Calculated properties

Gd3O4 in P-31m / r2SCAN / net magnetic moment μ 0.00 μB per atom
CoAlO3 in C2/m, no spin / r2SCAN+U / formation energy per atom -2.20 eV per atom
BiGeTe3 in P-31c / G₀W₀@HSE06 with spin-orbit coupling / E_inv (G0W0, negative for inverted bands) 0.30 eV / energy margin of the class assignment at the G0W0 level 0.30 eV
MgFe4O5 in C2/m / r2SCAN+U / formation energy per atom -1.74 eV per atom
CrTeI in P3m1 / r2SCAN+rVV10 (remark: the magnetic order is undecided) / largest atomic magnetic moment 3.20 μB / μ_0M_s 0.39 T / FM stabilisation energy against the most favourable competing order -0.3 meV per magnetic atom
ZnSc2S4 in Imma / r2SCAN / ρ 3.39 g/cm³ / E_compound − E_competing phases 143 meV atom⁻¹ / energy of cohesion 4.76 eV per atom
Cu4OI2 in P-1 / r2SCAN+rVV10 / formation energy per atom -0.27 eV per atom
ordered CoIn0.5Al0.5O3 in Fdd2 / r2SCAN+U / net magnetic moment μ 0.00 μB per atom